Within r2SCAN+D3(BJ), Ti2Mo2C3 [R-3m] is found to have a formation energy of -0.42 eV per atom. SrBaZr2O6 [No. 123] was studied in LAK (remark: doubtful: it includes the strain energy of another functional's geometry), where its formation energy equals -3.64 eV per atom. W4C3 [No. 166] was studied in DFT-r2SCAN, where its formation energy equals 0.17 eV per atom. CaMn2O3 [No. 71] was studied in DFT-PBEsol, where its formation energy equals -1.82 eV per atom. Within MACE-MPA-0 (machine-learned potential), In5AlP3Sb3 [No. 38] is found to have a formation energy of 0.03 eV per atom. ordered Mg0.5Hg0.5Te [No. 31] was studied in vdW-DF2 (remark: doubtful: it includes the strain energy of another functional's geometry), where its formation energy equals -0.44 eV per atom. Nb5Ru [No. 123] was studied in BEEF-vdW (remark: doubtful: it includes the strain energy of another functional's geometry), where its formation energy equals -0.14 eV per atom. Within DFT-PBEsol, ZrTi2Si3 [No. 139] is found to have a formation energy of -0.45 eV per atom. CrPt12Sn3 [No. 123] was studied in optPBE-vdW (remark: doubtful: it includes the strain energy of another functional's geometry), where its formation energy equals -0.27 eV per atom. TaNb2W4Ru [No. 166] was studied in BLYP (remark: doubtful: it includes the strain energy of another functional's geometry), where its formation energy equals 0.01 eV per atom. Within DFT-PBEsol, V5Ru2Fe [I4/mmm] is found to have a formation energy of -0.27 eV per atom. Within DFT-PBEsol, Co2Ni12CuAg [No. 65] is found to have a formation energy of 0.09 eV per atom. Ru3Co3Pt2Ni2 [No. 99] was studied in DFT-r2SCAN (remark: doubtful: it includes the strain energy of another functional's geometry), where its formation energy equals 0.12 eV per atom. MoWB [No. 127] was studied in MACE-MPA-0 (machine-learned potential), where its formation energy equals -0.31 eV per atom. CdSnZnSe3 [No. 156] was studied in DFT-r2SCAN, where its formation energy equals -0.51 eV per atom. ZrB12 [No. 225] was studied in SevenNet-0 (machine-learned potential), where its formation energy equals -0.27 eV per atom.